trigonal Ge₅Sb₂Te₈ | r2SCAN+rVV10 | mass per unit volume 6.35 g/cm³ | energy relative to competing phases 30 meV per atom | energy of cohesion 3.12 eV per atom; vs experimental value: Ge5Sb2Te8 (rock-salt type, cubic, Fm-3m): density = 6.34 g/cm³ (single crystal, calculated from X-ray cell, quenched metastable)
Cs2CdTiMo4O16 (P-1) | r2SCAN | mass per unit volume 3.78 g/cm³ | energy relative to competing phases 12 meV per atom | energy of cohesion 5.41 eV per atom
ZnAlPSe (R3m) | r2SCAN | mass per unit volume 3.91 g/cm³ | energy relative to competing phases 9 meV per atom | energy of cohesion 3.53 eV per atom
tetragonal BaO2 (I4/mmm) | r2SCAN | mass per unit volume 5.65 g/cm³ | energy relative to competing phases -208 meV per atom | energy of cohesion 4.66 eV per atom; vs experimental value: density = 5.43 g/cm³ (tetragonal)
Ti₄NbO₅ (C2/m) | r2SCAN | mass per unit volume 5.54 g/cm³ | energy relative to competing phases 62 meV per atom | energy of cohesion 6.58 eV per atom | electronic density of states at the Fermi level N(EF) 0.41 per eV per atom
ZnHfTaN₃ (R3m) | r2SCAN+rVV10 | mass per unit volume 11.39 g/cm³ | energy relative to competing phases 104 meV per atom | energy of cohesion 6.42 eV per atom
TaVRe (Imma) | r2SCAN | mass per unit volume 14.86 g/cm³ | energy relative to competing phases 88 meV per atom | energy of cohesion 7.05 eV per atom | electronic density of states at the Fermi level N(EF) 0.76 per eV per atom
BiSc₂O₂ (I4/mmm) | r2SCAN | mass per unit volume 6.42 g/cm³ | energy relative to competing phases 22 meV per atom | energy of cohesion 5.98 eV per atom | electronic density of states at the Fermi level N(EF) 0.11 per eV per atom
Ni₂Ir₃TaO₁₂ (Cmmm) | r2SCAN | mass per unit volume 9.23 g/cm³ | energy relative to competing phases 59 meV per atom | energy of cohesion 5.37 eV per atom | electronic density of states at the Fermi level N(EF) 0.24 per eV per atom
CaNi2O4 (Pbcm) | r2SCAN | mass per unit volume 5.25 g/cm³ | energy relative to competing phases 25 meV per atom | energy of cohesion 4.95 eV per atom
Mg₆Hf₂N₆ClF (Fm3̄m) | r2SCAN | mass per unit volume 5.94 g/cm³ | energy relative to competing phases 136 meV per atom | energy of cohesion 4.94 eV per atom
scandium monocarbide (Immm) | PBEsol | mass per unit volume 3.79 g/cm³ | electronic density of states at the Fermi level N(EF) 0.50 per eV per atom; vs experimental value: ScC (Fm-3m): density = 3.59 g/cm³